Calculated properties

At the r²SCAN level, AlLa₅ [C2/m] shows a bulk modulus of 25 GPa.

At the r²SCAN level, YMnIrSi2 [I-4m2] shows a bulk modulus of 149 GPa.

At the r²SCAN level, In₂CoSc₃Y₃ [P-62m] shows a bulk modulus of 64 GPa.

According to r2SCAN+rVV10, C3H10ClN3S [P-1] has a bulk modulus of 19 GPa.

In the lab, Cr (Im-3m) shows a bulk modulus of 160.2 GPa. According to r²SCAN, chromium (Cr) [Im-3m] has a bulk modulus of 108 GPa.

At the r²SCAN level, Zr₃Sr₄O₁₀ [Pbca] shows a bulk modulus of 144 GPa.

According to r²SCAN, InPd₆Mn [I4mm] has a bulk modulus of 161 GPa.

At the r²SCAN level, IrFeV₆ [Pm-3] shows a bulk modulus of 219 GPa.